Calculated properties

r²SCAN predicts that RhSnSbO6 [P42nm, #102] has a largest longitudinal e of 0.08 C/m², a largest longitudinal d of 0.3 pC/N, a largest shear d of 0.4 pC/N, a size of hydrostatic d of 0.1 pC/N, a largest longitudinal g of 2.7 mV m/N and a largest thickness coupling k2 of 0.0 %.
r²SCAN gives ZnCr2O7 [P21, #4] a largest longitudinal e of 0.21 C/m², a largest longitudinal d of 15.7 pC/N, a largest shear d of 16.8 pC/N, a size of hydrostatic d of 12.1 pC/N, a largest longitudinal g of 344 mV m/N and a largest thickness coupling k2 of 8.3 %.
r²SCAN predicts that SrZrTeO6 [P312] has a largest longitudinal e of 0.21 C/m², a largest longitudinal d of 2.3 pC/N, a largest shear d of 4.8 pC/N, a size of hydrostatic d of 0.0 pC/N, a largest longitudinal g of 20.8 mV m/N and a largest thickness coupling k2 of 0.2 %.
r²SCAN gives La4As2O4S5 [P1] a largest longitudinal e of 0.74 C/m².
r²SCAN and HSE06 predicts that Zn2MnWN4 [I-42m, #121] has a largest longitudinal e of 0.36 C/m², a largest longitudinal d of 2.3 pC/N, a largest shear d of 6.4 pC/N, a size of hydrostatic d of 0.0 pC/N, a largest longitudinal g of 20.9 mV m/N and a largest thickness coupling k2 of 0.5 %.
r²SCAN predicts that Sr2YAlS5 [Cmc21, #36] has a largest longitudinal e of 0.13 C/m², a largest longitudinal d of 2.7 pC/N, a largest shear d of 6.6 pC/N, a size of hydrostatic d of 2.0 pC/N, a largest longitudinal g of 25.2 mV m/N and a largest thickness coupling k2 of 0.2 %.
r²SCAN gives SrMg3TiN4 [Cm, #8] a largest longitudinal e of 0.58 C/m², a largest longitudinal d of 3.4 pC/N, a largest shear d of 5.3 pC/N, a size of hydrostatic d of 2.6 pC/N, a largest longitudinal g of 24.5 mV m/N and a largest thickness coupling k2 of 1.2 %.
r²SCAN+rVV10 and r²SCAN gives AsOF [Cc, #9] a largest longitudinal e of 0.83 C/m², a largest longitudinal d of 36.7 pC/N, a size of hydrostatic d of 14.8 pC/N, a largest longitudinal g of 500 mV m/N, a largest thickness coupling k2 of 27.8 % and a largest shear thickness coupling k2 of 17.0 %.
r²SCAN predicts that Ba3SrMg4F16 [Cm, #8] has a largest longitudinal e of 0.63 C/m², a largest longitudinal d of 14.2 pC/N, a largest shear d of 34.7 pC/N, a size of hydrostatic d of 4.8 pC/N, a largest longitudinal g of 112 mV m/N and a largest thickness coupling k2 of 4.8 %.
r²SCAN predicts that Cu2HgSiSe4 [Pmn21, #31] has a largest longitudinal e of 0.24 C/m², a largest longitudinal d of 3.5 pC/N, a largest shear d of 9.4 pC/N, a size of hydrostatic d of 0.7 pC/N, a largest longitudinal g of 23.8 mV m/N and a largest thickness coupling k2 of 0.4 %.
r²SCAN predicts that La3(TeO6)(BO3) [P63, #173] has a largest longitudinal e of 0.17 C/m², a largest longitudinal d of 0.9 pC/N, a largest shear d of 2.9 pC/N, a size of hydrostatic d of 1.1 pC/N, a largest longitudinal g of 7.5 mV m/N and a largest thickness coupling k2 of 0.1 %.
r²SCAN gives Ca2La2MgTi3O12 [P1, #1] a largest longitudinal e of 4.77 C/m², a largest longitudinal d of 22.3 pC/N, a largest shear d of 32.2 pC/N, a size of hydrostatic d of 19.7 pC/N, a largest longitudinal g of 35.2 mV m/N and a largest thickness coupling k2 of 12.4 %.
r²SCAN and HSE06 predicts that NpO2(IO3) [Pna21, #33] has a largest longitudinal e of 0.85 C/m², a largest longitudinal d of 22.3 pC/N, a largest shear d of 29.9 pC/N, a largest longitudinal g of 268 mV m/N, a largest thickness coupling k2 of 15.9 % and a largest shear thickness coupling k2 of 16.1 %.
r²SCAN+rVV10 and r²SCAN predicts that PO2F [P212121, #19] has a largest longitudinal e of 0.07 C/m², a largest longitudinal d of 1.4 pC/N, a size of hydrostatic d of 0.0 pC/N, a largest longitudinal g of 35.3 mV m/N, a largest thickness coupling k2 of 0.3 % and a largest clamped film e31f of 0.15 C/m².
r²SCAN predicts that BaCa3Si10O6N12 [P1] has a largest longitudinal e of 1.48 C/m², a size of hydrostatic d of 4.3 pC/N, a largest longitudinal g of 184 mV m/N, a largest thickness coupling k2 of 9.0 %, a largest shear thickness coupling k2 of 44.0 % and a largest clamped film e31f of 3.17 C/m².
r²SCAN+rVV10 and r²SCAN gives W2SeS3 [Pm] a largest longitudinal e of 0.35 C/m², a largest longitudinal d of 2.1 pC/N, a largest shear d of 4.0 pC/N, a size of hydrostatic d of 1.2 pC/N, a largest longitudinal g of 22.5 mV m/N and a largest thickness coupling k2 of 0.4 %.